Calculated properties

According to r²SCAN on HSE06 geometries, a N vacancy paired with substitutional Ga on the Al site in aluminum nitride (charge +2, spin 1/2, about Cs symmetry, nucleus: N with 4 Al at 1.84 to 1.92 Å, 3.71 Å from the atom with the most spin, mean of 2 alike) (remark: in a test radical the isotropic part was over 25% off the all-electron value) has an isotropic ¹⁴N hfcc of 5.57 MHz and a ¹⁴N anisotropic hyperfine constant b (A∥ = a + 2b) of 1.73 MHz.
According to PBEsol on HSE06 geometries, Ca on Ga's site next to F on N's site in wurtzite GaN in P63mc (charge 0, spin 1/2, about C1 symmetry, nucleus: N with 4 Ga at 1.93 to 1.96 Å, 1.96 Å from the atom with the most spin, the higher in isotropic coupling's size of 2 such) (remark: this charge is never the stable one) has an isotropic ¹⁴N hfcc of 38.0 MHz, a ¹⁴N anisotropic hyperfine constant b (A∥ = a + 2b) of 3.81 MHz, a quadrupolar coupling constant C_Q for nitrogen-14 of 0.11 MHz and a Voronoi spin population of the atom of 0.089 electrons.